DFT results

* sinoite (Si2N2O), Si vacancy (V_Si), M_tot = 0 μ_B at q = -2, M_tot = 1 μ_B at q = -3, metastable state at q = -3: DFT-r2SCAN (remark: a lower electronic state was found; the carrier changes its orbital on the way; one vibration describes it poorly; such barriers missed their lab check, and real ones can be far lower) Marcus barrier for conduction-band electron capture by the -2 charge state 0.00 eV
* Si3N4(0001) (β phase, NH2: 6.0 nm⁻², NH: 6.0 nm⁻²), N atom (in ClH7HfN3Si; bonded to 2 H, Si and Hf) of the adsorbed product of the step Hf-N-H* + SiH2Cl2 → Hf-N-SiH2Cl* + HCl (earlier: HfCl4 binds at N-H and loses Cl as HCl, then NH3 replaces the grafted group's Cl with NH2, releasing HCl (three times)), surface coverage 0.67 nm⁻²: PBEsol ΔSCF on r²SCAN+rVV10 geometries (remark: not checked against measurements; the product may have lower forms) ΔBE(N 1s) vs. gas-phase NH3 (reference N bonded to 3 H) -3.48 eV
* monoclinic Ga2O3, pair made of H in an interstitial position and a C atom occupying an O lattice site (H_i–C_O), charge 0, spin 1/2, on the O site with 3 Ga at a mean 1.91 Å, about Cs symmetry, nucleus: O with 3 Ga at 1.83 to 1.97 Å, 3.03 Å from the atom with the most spin, mean of 2 alike: DFT-HSE06 (remark: this charge is never the stable one) ¹⁷O A-tensor eigenvalue of smallest magnitude -12.7 MHz, ¹⁷O principal hyperfine coupling constant (middle by magnitude) -12.8 MHz, ¹⁷O A-tensor eigenvalue of largest magnitude -34.7 MHz, core-polarisation term of the isotropic ¹⁷O HFCC 5.81 MHz
* reaction Rh(C2H4)2(acac)(g) + 9 O2(g) → Rh(s) + 9 CO2(g) + 11/2 H2(g) + 2 H2O(g), acac: acetylacetonate: ωB97M(2) with measured sublimation enthalpies (remark: the same calculation in ωB97M-V missed its lab check) reaction enthalpy at 298 K -38.22 eV
* pre-reaction complex of the gas-phase ligand exchange MoOCl4 + AlH3 → MoH(O)Cl3 + AlH2Cl, multiplicity = 1: PW6B95-D3(BJ)//ωB97X-D3(BJ) (remark: not checked against measurements) enthalpy change from the free reactants at 298 K -79.5 kJ/mol
* amorphous InGaZnO4, nearest metal to an H on metal at an O vacancy holding one H (charge +1): HSE06 on r²SCAN geometries (remark: such values missed their lab check; a learned potential made the glass; some sites aren't minima in HSE06; some sites include a lasting rearrangement of the glass) ⁶⁷Zn QCC magnitude (C_Q), avg. of 17 sites where the metal is Zn 22.2 MHz, lower end of the range of ⁶⁷Zn C_Q magnitudes across 17 sites occupied by zinc 8.4 MHz, max abs(C_Q) of ⁶⁷Zn over 17 sites where the atom is Zn 54.5 MHz, SD (1σ) of abs(C_Q) for ⁶⁷Zn over 17 Zn sites 9.9 MHz, size of the quadrupole coupling C_Q of ⁶⁷Zn (mean over the 12 sites where it's bonded to 3 O and 1 H) 21.4 MHz, size of the quadrupole coupling C_Q of ⁶⁷Zn (mean over the 4 sites where it's bonded to 4 O and 1 H) 16.3 MHz
* CHOH* on Ru(10-15): rev-vdW-DF2 (remark: this method missed its lab check) E_form (ref. CH4(g), H2O(g), H2(g)) 0.85 eV
* 2H-WS2 (P63/mmc) with N on 1.56% of the S sites (5.7×10²⁰ cm⁻³), bulk layered crystal, periodic array of neutral dopants, at the undoped r2SCAN+rVV10 lattice, no spin-orbit coupling: LAK on r²SCAN+rVV10 geometries (remark: not checked against measurements) energy shift on doping of the lowest component of the split conduction band minimum 0.032 eV, spectral weight of the lowest level of the split conduction band edge 73 %, doping-induced shift of the second-lowest level of the split conduction band edge 0.097 eV, Bloch spectral weight of the next-to-lowest level of the split CB edge 22 %
* the Σ73 (981)[-111] symmetric tilt grain boundary in bcc Mo: r²SCAN + Landauer transport (remark: this method missed its lab check) resistance–area product (RA) 0.500 fΩ m², mean electron reflection probability 36.8 %, Landauer conductance per unit area 0.7357 ×10¹⁵ S/m²
* otherwise H-passivated Si(001)-(2×1) surface, band of the rock of SiH3 bonded to Si (2 modes per cell) at the reacting site after the step Si2H6(g) → Si2H5* + H* (at the two atoms of one dimer (bare Si and bare Si)), cell area 2.4 nm²: DFT-PBEsol (remark: not checked against measurements; the product may have lower forms; rough, from few k-points) integrated IR absorption intensity per cell, summed over both in-plane polarisations 31 km/mol
* HfO2 (amorphous, 6.7 surface F per nm²), C atom (bonded to 2 C and N) of intact adsorbed aniline, surface coverage 0.84 nm⁻²: PBEsol ΔSCF on r²SCAN+rVV10 geometries (remark: not checked against measurements; one small patch, and a learned potential made the glass; the surface is metastable, as it has a lower form) C 1s binding energy shift vs. C bound to N and 2 C in gaseous aniline 0.66 eV
* surface dissociation step CH3F* + * → CH3* + F* on Al/Ir-terminated IrAl(110): rev-vdW-DF2 C-F separation at the saddle point for the dissociating bond 2.12 angstrom, TS imaginary mode frequency with a frozen slab (absolute value) 369 cm^-1, net Bader charge of the adsorbate at the transition state -0.54 e, ZPE correction to the forward barrier -0.13 eV
* gas-phase dissociative electron attachment e⁻ + Ru(EtCp)Et(CO) → Ru(EtCp)(CO) + C2H5⁻: PBE0-D3(BJ)//ωB97X-D3(BJ) (remark: not checked against measurements) minimum energy thermochemically required for the reaction at 0 K 3.29 eV
* bare W(110) slab, reaction Ru(tmm)(CO)3 → C7H5O3Ru* + H* (by C-H scission; Ru(tmm)(CO)3 = tricarbonyl(trimethylenemethane)ruthenium), 1.13 nm² supercell: r²SCAN+rVV10 (remark: not checked against measurements) reaction energy with the products still adsorbed, referenced to the separated reactants -6.82 eV
* GaN(0001) with H background coverage around the reaction site, reaction Cl* → Cl(g) (desorption of a radical) at a surface Ga atom, H on 3 of every 4 surface atoms, including a neighbouring Ga, 1.05 nm² slab cell: RPBE//r²SCAN+rVV10 (remark: not checked against measurements) E_des 4.09 eV
* gas-phase conversion of Rh(CH2CHCH2)3 to Rh(CH2CHCH2)2(SiHCl2) via silylation by SiH2Cl2 with release of CH3CHCH2: transition-state theory with Eckart tunneling on r²SCAN-D4//ωB97X-D3(BJ) (remark: not checked against measurements) log₁₀[k∞(100 °C)/(cm³ molec⁻¹ s⁻¹)] -19.1, log₁₀[k∞(200 °C)/(cm³ molec⁻¹ s⁻¹)] -18.3, log₁₀[k∞(300 °C)/(cm³ molec⁻¹ s⁻¹)] -17.8, log₁₀[k∞(400 °C)/(cm³ molec⁻¹ s⁻¹)] -17.3
* Ta in #229, Cl trapped at a vacancy, Cl coordinated by 5 Ta, vacancy formation energy included, Cl from HCl releasing H2: DFT-r2SCAN (remark: not checked against measurements) dissolution energy neglecting zero-point vibrations 2.45 eV, ZPE-corrected solution energy 2.45 eV
* Si0.5Ge0.5(100) 2×1 with a single F bonded to each dimer atom, etch step F(g) → F (on the site's own Si), with the surface's Si-Si parted (the first reaction of F• near the Si-Ge back bond of (*Ge)(*Si)SiF2; once the site has reacted with 1 F2), Si centre initially coordinated by F at 1.59 and 1.59 Å, Si at 2.34 Å and Ge at 2.38 Å, 1.22 nm² supercell: r²SCAN+rVV10 (remark: one random arrangement of the alloy) bond length of the newly formed Si–F bond in the product state 1.58 angstrom
* isolated system of one neutral oxygen atom and one neutral antimony atom, lowest-energy state found, zero impact parameter, as a function of c.m. collision energy: scalar-relativistic ωB97M-V (remark: not checked against measurements) apsis of the collision at 1000 eV 0.4703 angstrom, apsis of the collision at 3000 eV 0.3034 angstrom
* the reactant complex of the gas-phase reaction HfCpCl3 + Si(NH2)4 → Hf(NH2)Cl3 + Si(NH2)3(cyclo[CHCHCHCHCH]), singlet; second reactant: a molecular model of an amino group; surface modeled: silicon nitride: PW6B95-D3(BJ)//ωB97X-D3(BJ) (remark: not checked against measurements) enthalpy change from the free reactants at 298 K -79.5 kJ/mol
* gas-phase reaction P(OtBu)3 → P(OtBu)2 + OtBu: a collision-limit estimate on r²SCAN-D4//PBE0-D3(BJ) (remark: not checked against measurements) log10 of an upper bound on the high-pressure rate constant in s⁻¹ at 200 °C -17.8, log10 of an upper bound on the high-pressure rate constant in s⁻¹ at 300 °C -11.0, log10 of an upper bound on the high-pressure rate constant in s⁻¹ at 400 °C -6.2
* gas-phase dissociation ZrMeCl → ZrMe + Cl: PBE0-D3(BJ)//ωB97X-D3(BJ) (remark: not checked against measurements; a ground state's spin is unsure) bond dissociation energy at 0 K 5.30 eV
* isolated system of one neutral osmium atom and one neutral gold atom, lowest state identified, spin-unrestricted SCF: scalar-relativistic r²SCAN Nα − Nβ at R = 1 Å 3, Nα − Nβ at R = 1.1 Å 3, Nα − Nβ at R = 1.2 Å 3, Nα − Nβ at R = 1.3 Å 1, Nα − Nβ at R = 1.4 Å 1, Nα − Nβ at R = 1.5 Å 3
* the gas-phase dissociative electron attachment e⁻ + SbMe2(SMe) → SbMe(SMe) + CH3⁻: r²SCAN-D4//ωB97X-D3(BJ) (remark: not checked against measurements) minimum energy thermochemically required for the reaction at 0 K 2.29 eV